Simulation summary

r2SCAN+rVV10 run on amorphous Ba37Zr32La31 oxide (remark: a learned potential made the glass) finished: k_min(300 K) in the Cahill-Pohl model = 0.65 W/(m K), Cahill minimum lattice thermal conductivity κ_min at high temperature = 0.70 W/(m K), longitudinal sound speed cL = 4.21 km s⁻¹, transverse acoustic velocity = 2.12 km s⁻¹
r2SCAN+rVV10 run on amorphous Si50P30K20 oxide (remark: a learned potential made the glass) finished: k_min(300 K) in the Cahill-Pohl model = 0.87 W/(m K), Cahill minimum lattice thermal conductivity κ_min at high temperature = 0.95 W/(m K), longitudinal sound speed cL = 4.74 km s⁻¹, transverse acoustic velocity = 2.80 km s⁻¹
r2SCAN+rVV10 run on Ge0.1Sb0.28Se0.42S0.2 glass (remark: a learned potential made the glass; its conductivities tend to be high) finished: k_min(300 K) in the Cahill-Pohl model = 0.27 W/(m K), Cahill minimum lattice thermal conductivity κ_min at high temperature = 0.27 W/(m K), longitudinal sound speed cL = 2.27 km s⁻¹, transverse acoustic velocity = 1.22 km s⁻¹
r2SCAN+rVV10 run on silicon aluminum oxynitride glass (Al/(Si+Al) = 0.25, N/(N+O) = 0.49) (remark: a learned potential made the glass) finished: k_min(300 K) in the Cahill-Pohl model = 1.4 W/(m K), Cahill minimum lattice thermal conductivity κ_min at high temperature = 2.0 W/(m K), longitudinal sound speed cL = 8.45 km s⁻¹, transverse acoustic velocity = 4.88 km s⁻¹